DFT results

Q: What does DFT (PBEsol) give for AlCu₂FeO₄ (P-3m1, no. 164)?
A: The a-axis length is 2.822 Å, the c-axis lattice parameter is 11.38 Å, the density ρ is 5.796 g cm⁻³, the average nearest-neighbour interatomic distance is 1.860 Å, the smallest first-neighbour distance of iron is 1.920 Å and the distance from iron to the furthest atom in its first coordination sphere is 1.920 Å.

Q: What does r2SCAN meta-GGA give for Ba₂CuF₆ (I4/mmm, no. 139)?
A: The a-axis length is 4.170 Å, the c-axis lattice parameter is 15.39 Å, the density ρ is 5.612 g cm⁻³ and the average nearest-neighbour interatomic distance is 2.243 Å.

Q: What does r2SCAN meta-GGA give for O₈SbV₃Zn₂ (R-3m, no. 166) (remark: not the ground state)?
A: The electronic DOS in a window of about ±0.4 eV centered on the Fermi energy is 0.311 states/eV per atom, the spin polarisation near the Fermi level is 80.49 % and the largest single-site spin moment (m_max) is 1.794 Bohr magnetons.

Q: What does DFT (PBEsol) give for Co₃Rh₂ (I4/mmm, no. 139) (under an applied pressure of 4 GPa) (remark: doubtful)?
A: The magnetic moment per atom is 0.99 μB/atom.

Task: estimate the PET-OMat-S (machine-learned potential) result for Ag₄PtSc₅ (P4/mmm, no. 123).
Answer: volume per atom 19.9 Å3/atom

Q: What does DFT (PBEsol) give for OsRh₈Ru (P2/m, no. 10) (-2% (100) biaxial strain)?
A: The energy relative to the unstrained structure is 24.22 meV/atom and the ⟨σ∥⟩ (tension positive) is -15.13 GPa.

Q: What does r2SCAN meta-GGA give for GeHf₅Sn₂Zr (Amm2, no. 38) (-2.4% uniaxial strain parallel to [010])?
A: The electronic DOS in a window of about ±0.2 eV centered on the Fermi energy is 0.356 states/eV per atom, the energy relative to the unstrained structure is 6.861 meV/atom and the axial stress under uniaxial loading (tensile positive) is -4.265 GPa.

Q: What does MS-B86bl give for BiCaFe₂O₆ (R3, no. 146) (magnetic moments reversed on every other (0001) plane)?
A: The magnetic moment per atom is 0.15 μB/atom.

Task: estimate the r2SCAN meta-GGA result for Co₂Lu₂Mg₃Y₂ (P2/m, no. 10).
Answer: volume per atom 23.1 Å3/atom

Q: What does r2SCAN meta-GGA give for In₄NP₂Sb (Pmm2, no. 25)?
A: The volume per atom is 24.7 Å3/atom.

Task: estimate the PET-OMat-S (machine-learned potential) result for MoRuCoAl (Pmmm).
Answer: volume per atom 13.6 Å3/atom

Q: What does DFT (PBEsol) give for Co6NiSn2Si2 (P3m1) (on the lattice of Co6NiGe2Si2)?
A: The magnetic moment per atom is 0.12 μB/atom.